Computed values

tetragonal rutile tin dioxide, aluminum–antimony complex (Al_Sn–Sb_Sn), charge +1, spin 1/2, about C1 symmetry, nucleus: Sb with 6 O at 1.99 to 2.02 Å, part of the defect, 4.14 Å from the atom with the most spin by HSE06 (remark: the isotropic part lacks core polarization) => ¹²¹Sb principal hyperfine coupling constant of smallest magnitude -4.45 MHz, intermediate-magnitude principal value of the ¹²¹Sb hyperfine tensor -5.02 MHz, largest-magnitude principal value of the ¹²¹Sb hyperfine tensor -5.40 MHz